Simulation summary

Formula & Symmetry & System & Method & Remark & Result \\
\hline
low-density a-InGaZnO4 (ρ = 5.53 g/cm³) & - & Zn atom (bonded to 4 O; 2.37 Å from the defect) at an O vacancy holding one H (charge -1; as H on metal; the missing O was bonded to 1 Ga and 2 Zn; nearest metals Ga at 1.6 Å, Zn at 2.4 Å, Zn at 2.8 Å, Zn at 3.3 Å and Ga at 3.3 Å) & r²SCAN & such values missed their lab check; a learned potential made the glass; metals trap two of the electrons, and in HSE06 such forms are almost never as stable as charge +1 & quadrupole coupling C_Q of ⁶⁷Zn 33.1 MHz; field-gradient asymmetry η 0.37 \\
IrCl3 + CH3 → IrCl2 + CH3Cl (abstraction, gas phase) & - & - & transition-state theory with Eckart tunneling on r2SCAN-D4//ωB97X-D3(BJ) & not checked against measurements; overstated, as the saddle lies below the reactants; strong spin-orbit coupling is left out & log10 of the rate constant in cm³ molecule⁻¹ s⁻¹ (100 °C, high-pressure limit) -15.3; log10 of the rate constant in cm³ molecule⁻¹ s⁻¹ (200 °C, high-pressure limit) -14.9; log10 of the rate constant in cm³ molecule⁻¹ s⁻¹ (300 °C, high-pressure limit) -14.7; log10 of the rate constant in cm³ molecule⁻¹ s⁻¹ (400 °C, high-pressure limit) -14.5 \\
dangling bond on a Si atom back-bonded to three Si atoms, with H added, near the interface between Si2N2O and Si(001) & - & depth in Si = 1.0 Å, relative to interface 2 & r²SCAN & one site in one model; a lower structure may be missing; the same calculation in HSE06 missed its lab check & binding energy (positive if bound) relative to a free H atom (charge 0 before and after) 3.31 eV; binding energy (positive if bound) relative to a free H atom (Fermi level at the VBM of Si) 3.31 eV; binding energy (positive if bound) relative to a free H atom (Fermi level at mid-gap of Si) 3.31 eV; binding energy (positive if bound) relative to a free H atom (Fermi level at the CBM of Si) 3.22 eV \\
H at the Ru(0001)/TiN(111) coincidence interface with N-terminated TiN & - & interfacial solute density of one atom per 1.01 nm², 16:13 surface cells in coincidence at 13.9°, TiN side strained by 0.3% and 0.3% & r²SCAN & not checked against measurements; an idealized interface, with no sites tried inside the TiN & free-surface segregation energy from an interstitial site in bulk Ru (negative if bound) (solute on the TiN fracture surface) -1.56 eV \\
the reaction Ru(acac)2(CO)2* + O* → Ru(CH3C(O)CHC(CH2)O)(acac)(CO)2* + OH* on Ru(0001) & - & acac: acetylacetonate & RPBE//rev-vdW-DF2 & this method puts whole depositions too far uphill & reaction energy (each species adsorbed separately) -0.11 eV \\
gas-phase insertion Si(CH3)3(N(CH3)2) + SiF2 → CH3N(CH3)Si(CH3)2SiF2CH3 & - & - & ωB97X-D3(BJ) & - & Si-C distance (broken bond, in the product) 3.56 Å; Si-C Mayer bond order (broken bond, in the product) 0.00; Si-Si distance (new bond in the product) 2.33 Å; Si-Si Mayer bond order (new bond in the product) 0.90; Si-C distance (new bond in the product) 1.85 Å; Si-C Mayer bond order (new bond in the product) 1.14 \\
silicon (100) surface (2×1) whose dimers each carry one hydrogen atom and one OH group, with all the groups on the same side of the row & - & O atom (in ClMoO2; bonded to Mo; one of 2 alike) of the adsorbed product of the step O-H* + MoO2Cl2 → O-MoO2Cl* + HCl, surface coverage 0.85 nm⁻² & r2SCAN on r2SCAN+rVV10 geometries & the product may have lower forms; less sure, as electrons probably drifted into a level that the hole pulls down & Bader charge of O (with the core hole, counting its charge) -0.53 e; adsorbate's gain of Bader electrons with the core hole (which overstates the charge transfer) 0.49 \\
*CH2NH → *CHNH + *H on Al3Ti(110) (Al-terminated) & - & - & optB88-vdW//rev-vdW-DF2 & not checked against measurements & reaction energy (each species adsorbed separately) 0.30 eV \\
the reaction SiH3OC(CH3)(CHC(CH3)(O))* → SiH2OC(CH3)(CHC(CH3)(O))* + H* on Ni(111) & - & - & harmonic transition-state theory on RPBE//rev-vdW-DF2 & a lower, chelated state may have been missed; it probably has a faster way to split; no saddle was found on the path; further bonds break past the saddle; the reactant is unbound in this method, so this means little & log10 of the forward rate constant in s⁻¹ (200 °C) 12.8; log10 of the forward rate constant in s⁻¹ (300 °C) 13.0; log10 of the forward rate constant in s⁻¹ (400 °C) 13.1 \\
B2 LuAu & Pm-3m & r2SCAN-optimized geometry & LAK & - & ballistic conductance per area (across the (001) plane) 0.616 ×10¹⁵ S/m²; ballistic conductance per area (across the (110) plane) 0.703 ×10¹⁵ S/m²; ballistic conductance per area (across the (111) plane) 0.752 ×10¹⁵ S/m² \\
Y on N's site in free-standing monolayer h-BN & - & - & dielectric-dependent range-separated hybrid r2SCAN & such values missed their lab check & transition level above valence band (+2/+1) 0.72 eV; transition level relative to the vacuum level (+2/+1) -7.12 eV \\
CH3CH(CH3)OH adsorbed on Rh(111) with a precoverage of 3.0 PF3 nm⁻² & - & slab area 1.01 × 10⁻¹⁴ cm² per cell & rev-vdW-DF2 & - & shortest bond from adsorbate O to surface Rh 2.22 Å; C-C bond length within the adsorbate 1.51 Å; C-O bond length within the adsorbate 1.48 Å \\
ε1-Cu3Ge & Pmmn & r2SCAN structure, axes a < c < b & r2SCAN+SOC + Boltzmann transport with a constant mean free path & not checked against measurements & transverse orbital magnetoresistance Δρ/ρ (averaged over three axes, with field times mean free path at 100 T nm) 2.6 %; transverse orbital magnetoresistance Δρ/ρ (averaged over three axes, with field times mean free path at 1000 T nm) 47 %; longitudinal orbital magnetoresistance Δρ/ρ (averaged over three axes, with field times mean free path at 100 T nm) 1.1 %; longitudinal orbital magnetoresistance Δρ/ρ (averaged over three axes, with field times mean free path at 1000 T nm) 19 % \\
dissociative electron ionisation of an isolated TeO2F molecule into TeO2⁺, atomic fluorine and 2 outgoing electrons & - & - & CCSD(T)//ωB97X-D3(BJ) & not checked against measurements; spin-contaminated & thermochemical threshold energy at 0 K 13.25 eV \\
hydrogen-passivated silicon (001) 2×1 surface at −1.5% strain parallel to the surface & - & neutral C atom on Si's site, slab model with a 2.29 nm² lateral cell & rev-vdW-DF2//r2SCAN+rVV10 & r2SCAN+rVV10 missed its lab check & segregation energy from the ninth atomic layer to the top atomic layer (negative if favourable) -0.77 eV; segregation energy from the ninth atomic layer to the second atomic layer (negative if favourable) -0.49 eV; segregation energy from the ninth atomic layer to the third atomic layer (between the dimer rows) (negative if favourable) 0.34 eV; segregation energy from the ninth atomic layer to the third atomic layer (under a dimer row) (negative if favourable) -0.54 eV; segregation energy from the ninth atomic layer to the fourth atomic layer (between the dimer rows) (negative if favourable) 0.23 eV; segregation energy from the ninth atomic layer to the fourth atomic layer (under a dimer row) (negative if favourable) -0.40 eV \\
a free-standing (112) film of 8 cation layers cut from tetragonal (P42/nmc) Hf0.5Zr0.5O2 & - & indexed on a 3.6 × 3.6 × 5.2 Å cell, Hf and Zr in alternate planes, in-plane lattice relaxed, with areas as cut, bare & HSE06 on r2SCAN+rVV10 geometries & not checked against measurements; the film left that phase as it relaxed, and what it became depends on the search; the k-mesh can miss a band edge & ionisation energy (mean of both faces) 6.62 eV; electron affinity (mean of both faces) 1.46 eV; theoretical band gap (counting any surface states) 5.15 eV \\
wurtzite GaN & P63mc & Be on Ga's site, in its lowest form at each charge & DD-r2SCAN & not checked against measurements & lowest principal value of the elastic dipole (positive if it expands the crystal) (charge -1, Fermi level at the valence band top) -9.6 eV; middle principal value of the elastic dipole (positive if it expands the crystal) (charge -1, Fermi level at the valence band top) -9.6 eV; highest principal value of the elastic dipole (positive if it expands the crystal) (charge -1, Fermi level at the valence band top) -6.6 eV \\
gas-phase reaction Ga(MeCp) → Ga + MeCp & - & - & a collision-limit estimate on CCSD(T)//PBE0-D3(BJ) & not checked against measurements & log10 of an upper bound on the high-pressure rate constant in s⁻¹ (200 °C) -21.1; log10 of an upper bound on the high-pressure rate constant in s⁻¹ (300 °C) -14.5; log10 of an upper bound on the high-pressure rate constant in s⁻¹ (400 °C) -9.8 \\
protonolysis reaction SiH4(g) + HI(g) → SiH3I(g) + H2(g) & - & - & ωB97X-D3(BJ) & - & reaction entropy at 298 K and 1 bar -10.0 J/(mol K); zero-point contribution to the reaction enthalpy -3.1 kJ/mol \\
clean Cu2O(111) & - & surface Cu atom (bonded to O; 2.8 Å below the adsorbate-free surface's top heavy atom) beside the adsorbed product of the step HfCl4 → HfCl3* + Cl*, surface coverage 0.81 nm⁻² & r2SCAN+rVV10 & another termination may be more stable; the surface is metastable, as it has a lower form; the product may have lower forms & bond length Cu-O 1.92 Å \\
gas-phase dissociative electron attachment e⁻ + Ru(EtCp)Et(CO) → RuEt(CO) + EtCp⁻ & - & - & B2GP-PLYP-D3(BJ)//ωB97X-D3(BJ) & not checked against measurements & thermochemical threshold energy at 0 K 2.73 eV \\
cubic Y2O3 & Ia-3 & vacancy of O next to a vacancy of Y, in its lowest form at each charge & r²SCAN & not checked against measurements & relaxation volume (charge -1, Fermi level at the valence band top) 7.0 Å³; relaxation volume (charge -1, Fermi level at the conduction band bottom) 2.6 Å³; slope of the formation energy with tensile biaxial strain in the (001) plane (charge -1, Fermi level at the valence band top, minimum over orientations) -89 meV/%; slope of the formation energy with tensile biaxial strain in the (001) plane (charge -1, Fermi level at the valence band top, maximum over orientations) -49 meV/%; slope of the formation energy with tensile strain under uniaxial stress along [110] (charge -1, Fermi level at the valence band top, minimum over orientations) -71 meV/%; slope of the formation energy with tensile strain under uniaxial stress along [110] (charge -1, Fermi level at the valence band top, maximum over orientations) 32 meV/% \\
amorphous SiO2 dried to 1.4 free OH per nm², with strained Si atoms exposed & - & reaction [C6H6N]* + Ru(tmm)(CO)3 → [C6H6N]Ru(tmm)(CO)2* + CO (Ru(tmm)(CO)3 = tricarbonyl(trimethylenemethane)ruthenium) at a full inhibitor layer of aniline (bound by aniline → C6H6N* + H*; 1.4 per nm²), surface cell area 1.45 nm², p = 10 Pa & transition-state theory on ωB97M-V//r2SCAN+rVV10 & not checked against measurements; an unconfirmed saddle; one patch of a glass that a learned potential made; the slab has a lower form; with estimated vibrations & log10 of the rate constant of the reaction from the adsorbed state in s⁻¹ (250 °C) -3.5 \\
polar orthorhombic (Pca21) Hf0.5Zr0.5O2 with Ge on 6.25% of the cation sites & - & (111) film at 0% biaxial strain, one quasi-random Hf15Zr15Ge2O64 cell, uniform polarization reversal with oxygen crossing the cation planes, through Pbcm & r2SCAN+rVV10 & - & mean travel of the anions relative to the cations 0.787 Å; effective charge of an anion over its travel -2.04 e \\